Calculated properties

compound & space group & theory & remark & result \\
\hline
Na6Mn3Br14 & P3 & r²SCAN+U+rVV10 & - & net magnetization 0.22 T \\
tetragonal ZrSnTe & P4/nmm & DFT (r2SCAN) & - & real relative permittivity (n² − k²) at 633 nm 14; ε″(633 nm) 19 \\
rhombohedral Fe₂Sn(PO₄)₃ & R3̄c & r²SCAN+U shifted to the HSE06 gap & - & long-wavelength index of refraction 1.95; electronic part of the relative permittivity (εel) 3.81; refractive index at a wavelength of 589 nm 1.83; long-wavelength Δn 0.153; birefringence at 589 nm 0.314; absorption threshold for vertical transitions at α = 1 μm⁻¹ 1.88 eV \\
trigonal Ni₂PtAl₃ & P3̄m1 & DFT (r2SCAN) & - & Ni 3d orbital occupancy per atom 9.0; occupied Ni 3d band center relative to the Fermi level -2.22 eV; Pt 5d orbital occupancy per atom 9.1; occupied Pt 5d band center relative to the Fermi level -4.88 eV; Al 3p orbital occupancy per atom 2.3; occupied Al 3p band center relative to the Fermi level -4.82 eV \\
Sc2IrSi & Amm2 & DFT (r2SCAN) & - & free-carrier plasma energy without interband screening 3.75 eV; smallest principal Drude plasma energy ħω_p 2.40 eV; energy of the lowest plasmon mode 15.92 eV; quasi-static Q_LSPR (−ε1/ε2) at 633 nm 0.49; percentage of solar radiation absorbed by an opaque slab 40 %; daylight transmittance of a 10 nm film 26 % \\
Nd2Te4O11 & C2/c & DFT (r2SCAN) & - & ΔHf -1.96 eV atom⁻¹ \\
monoclinic RbCaTiCl₆ & C2/c & r²SCAN+U+rVV10 & - & site-projected magnetic moment of Ti 0.84 Bohr magnetons \\
C16H14Cl2N2 & P-1 & hybrid DFT (HSE06) & - & computed minimum direct band gap 4.14 eV; computed band gap including spin-orbit coupling 4.10 eV \\
hexagonal Sm₃AgSiS₇ & P6₃ & hybrid DFT (HSE06) & 4f levels left out & computed minimum direct band gap 2.84 eV \\
Cs2PdAs2 & Cmcm & r²SCAN+rVV10 & - & density of states effective mass for electrons 2.0 m0; conduction band effective density of states Nc at 300 K 7.3e+19 cm^-3; energy distance from the lowest conduction band to the next 0.22 eV; effective mass (holes) 1.4 m0; hole DOS effective mass 2.8 m0; hole effective density of states (Nv) at 300 K 1.2e+20 cm^-3 \\
tetragonal Li₂CdZrF₈ & I4̄ & DFT (r2SCAN) & - & density of states effective mass for electrons 7.7 m0; conduction band effective density of states Nc at 300 K 5.3e+20 cm^-3; energy distance from the lowest conduction band to the next 0.15 eV; effective mass (holes) 17 m0; hole DOS effective mass 38 m0; hole effective density of states (Nv) at 300 K 5.8e+21 cm^-3 \\
Sr3RhC4 & C2/m & DFT (r2SCAN) & - & electronic DOS at the Fermi energy 0.28 per eV per atom \\
monoclinic Na₅BaTaP₄ & Cc & r²SCAN+rVV10 & - & average volume per atom 25.8 Å³ per atom \\
tetragonal Pd₅TlAs & P4/mmm & DFT (r2SCAN) & - & bulk modulus 152 GPa \\
orthorhombic C₁₀H₄ClNO₂S₂ & Pnma & r²SCAN+rVV10 & - & ⟨V_Bader⟩(C) 8.9 Å^3; ⟨V_Bader⟩(H) 6.1 Å^3; ⟨V_Bader⟩(O) 16.7 Å^3; ⟨V_Bader⟩(N) 14.4 Å^3; ⟨V_Bader⟩(S) 20.4 Å^3; ⟨V_Bader⟩(Cl) 30.8 Å^3 \\
monoclinic CrPaTe₄ & C2/m & r²SCAN+rVV10 & - & hole DOS effective mass 2.0 m0; hole effective density of states (Nv) at 300 K 6.8e+19 cm^-3; separation of the two highest valence bands in the VBM spin channel 0.04 eV \\
orthorhombic Rh₂Pd₂Pt & Cmcm & DFT (r2SCAN) & - & ΔHf 0.00 eV atom⁻¹ \\
orthorhombic C₅H₉ErN₂O₈ & C222₁ & r²SCAN+rVV10 shifted to the HSE06 gap & - & refractive index for 589 nm light polarised parallel to the a-axis 1.62; refractive index for 589 nm light polarised parallel to the b-axis 1.64; refractive index for 589 nm light polarised parallel to the c-axis 1.58 \\
trigonal CsYCu₂P₂ & P3̄m1 & DFT (r2SCAN) & - & nearest-neighbour bond length d(Cu–P) 2.32 angstrom; nearest-neighbour bond length d(Y–P) 2.93 angstrom; nearest-neighbour bond length d(Cs–Cu) 3.66 angstrom \\
Ba3Mg & Cmcm & DFT (r2SCAN) & - & site-projected magnetic moment of Mg -0.19 Bohr magnetons \\
tetragonal Sr₂Cu₃AuAl₄ & P4̄m2 & DFT (r2SCAN) & - & Im ε_inter at ħω = 0.5 eV 90; Im ε_inter at ħω = 0.75 eV 44; Im ε_inter at ħω = 1 eV 26; Im ε_inter at ħω = 1.25 eV 23; Im ε_inter at ħω = 1.5 eV 18; Im ε_inter at ħω = 2 eV 12 \\
monoclinic La₂AlCrS₆ & P2₁/c & DFT (r2SCAN) & - & B/G 2.22; longitudinal sound velocity 5.58 km/s; transverse speed of sound 2.96 km/s; mean sound speed 3.31 km/s; ΘD 359 K; minimum lattice thermal conductivity κ_min 0.85 W/(m·K) \\
cubic CrRuRhSi & F4̄3m & DFT (r2SCAN) & - & average partial charge on chromium by Bader partitioning 0.96 e; average partial charge on ruthenium by Bader partitioning -0.67 e; average partial charge on rhodium by Bader partitioning -0.77 e; average partial charge on silicon by Bader partitioning 0.48 e \\
monoclinic TlAg₂CoF₈ & P2/m & r²SCAN+U & - & EFG tensor eigenvalue Vzz for Tl 27.6 ×10²¹ V/m²; EFG asymmetry parameter η at the Tl site 0.60; EFG tensor eigenvalue Vzz for Ag 2.60 ×10²¹ V/m²; EFG asymmetry parameter η at the Ag site 1; EFG tensor eigenvalue Vzz for Co 11.9 ×10²¹ V/m²; EFG asymmetry parameter η at the Co site 0.04 \\